Computed values

[r2SCAN+rVV10 on rescaled r2SCAN geometries] RhSi in Pnma, I migration by the interstitial mechanism, at rest I takes a site of Si and pushes that atom out (remark: not checked against measurements; the lowest interstitial has a host atom off its site, which may take a high barrier to reach; the small cell strains the interstitial, raising its energy; the small cell strains the saddle, raising its energy; a lower path may have been missed): Em along [010] (no ZPE) = 2.95 eV, Em along [010] (incl. r2SCAN ZPE) = 2.94 eV